{"compound": "Y3CoC4", "space_group": "C2/m", "system": "fixed Ca3CoC4 cell", "method": "HSE", "calculated bandgap [eV]": 0.00}
{"compound": "YScAu2Si2", "space_group": "P3m1", "method": "mBEEF", "calculated bandgap [eV]": 0.00}